Calculated properties

r2SCAN+rVV10 predicts that the reaction Si-Si + H2 → Si-H + H-Si of one molecule with one Si-Si bond in non-crystalline SiC hydrogenated to 42 at.% H (cell formula Si40C44H60) (at one 2.49 Å bond picked for a low product, with the attacked Si bonded to 3 C and 1 Si, and the leaving Si to 1 H, 2 C and 1 Si at angles of 96°, 107° and 119° to the bond) (remark: this method missed its lab check on reaction energies; the glass is a bond-switching model) has an energy of the product minus that of the free molecule plus the empty glass of -0.83 eV.
r2SCAN+rVV10//rev-vdW-DF2 predicts that the reaction CHNC(CH3)NC* → CNC(CH3)NC* + H* on Ru(10-15) (remark: not checked against measurements) has a ΔE_rxn (species adsorbed separately) of -0.51 eV.